triclinic Se12 Te17 (No. 1); r2SCAN+rVV10; average QTAIM atomic volume of Te 36.3 Å^3; average QTAIM atomic volume of Se 31.8 Å^3
hexagonal Ba4 Cu1 Mg1 Rh2 (No. 187); r2SCAN+rVV10; average QTAIM atomic volume of Ba 47.2 Å^3; average QTAIM atomic volume of Mg 12.1 Å^3; average QTAIM atomic volume of Rh 36.2 Å^3; average QTAIM atomic volume of Cu 20.8 Å^3
Ag4SO4 (I-42m); r2SCAN; average QTAIM atomic volume of Ag 20.0 Å^3; average QTAIM atomic volume of S 3.6 Å^3; average QTAIM atomic volume of O 13.8 Å^3
TbFe2Zn20 (Fd-3m); r2SCAN; average QTAIM atomic volume of Tb 16.8 Å^3; average QTAIM atomic volume of Fe 12.5 Å^3; average QTAIM atomic volume of Zn 14.7 Å^3
rhombohedral Cr8 Cu1 Mn3 S16 (No. 160); r2SCAN; average QTAIM atomic volume of Cu 14.1 Å^3; average QTAIM atomic volume of Mn 13.7 Å^3; average QTAIM atomic volume of Cr 9.7 Å^3; average QTAIM atomic volume of S 23.4 Å^3
CoAu2Sn4 (C2/m); r2SCAN; average QTAIM atomic volume of Co 13.9 Å^3; average QTAIM atomic volume of Au 24.8 Å^3; average QTAIM atomic volume of Sn 22.2 Å^3
CsPb2VBr8 (P-1); r2SCAN+U+rVV10; average QTAIM atomic volume of Cs 38.5 Å^3; average QTAIM atomic volume of Pb 25.6 Å^3; average QTAIM atomic volume of V 10.2 Å^3; average QTAIM atomic volume of Br 37.1 Å^3
triclinic C8H9CoNO6 (No. 2); r2SCAN+rVV10; average QTAIM atomic volume of N 11.9 Å^3; average QTAIM atomic volume of H 3.3 Å^3; average QTAIM atomic volume of Co 9.8 Å^3; average QTAIM atomic volume of C 8.9 Å^3; average QTAIM atomic volume of O 16.3 Å^3